## W (Im-3m)
rev-vdW-DF2 results
DOS within ~0.2 eV of EF: 0.447 states/eV per atom
average vF: 8.035 10⁵ m/s